DFT results

Fe5Si(10-10) surface (space group P-3m1), 10.2 Å film by DFT-HSE06 (remark: doubtful) -> vacuum work function 4.1 eV